DFT results

Formula, System, Method, Remark, Surface stress along the 5.06 Å cell edge (tensile positive) [N/m], "Surface stress ⊥ 5.06 Å cell edge (+ tensile, − compressive) [N/m]", Magnitude of the shear component of the surface stress along the 5.06 Å axis [N/m]
"substrate-free Hf0.5Zr0.5O2 film with a thickness of 6 cation layers, cut parallel to the (010) plane of the polar Pca21 crystal", "polar axis along c, alternating Hf and Zr planes, 3 H2O adsorbed per 27 Å² surface cell on each side", r2SCAN+rVV10, not checked against measurements, -0.79, -0.46, 0.44